Calculated properties

Compound & Space group & System & Theory & Calculated energy band gap [eV] \\
\hline
rhombohedral NaScSSe & R3m & fixed ScAgSSe cell & LAK & 2.32 \\